First-principles data

| compound | space group | system | method | CBM depth below vacuum [eV] | measured |
|---|---|---|---|---|---|
| rhombohedral Ge1 S1 Se1 Sn1(112̄0) surface | R3m | 8.0 Å film | GGA-PBE | 3.88 | - |
| zinc-blende CdS(110) surface | - | 12.6 Å film | PBE+D3(BJ) | 4.54 | CdS (P63mc): electron affinity = 4.5 eV (n-type) |
| Cu2SnS3 | Cc | (010) surface, 5.8 Å film | r2SCAN meta-GGA | 4.86 | - |
| In2O3 | Pbcn | (100) surface, 4.0 Å film | GGA-PBEsol | 5.19 | In2O3 (Ia-3): electron affinity = 4.5 eV |